## 3-fold VO beside the dopant in Al-doped polar HfO2 with Δμ(O) = −2 eV
VASP (PBEsol, Makov-Payne) results
depth of the first electron: 1.19 eV
relaxation energy of the first electron: 1.03 eV
optical depth of the first electron: 2.22 eV
correlation energy U: 0.172 eV
binding energy: 1.19 eV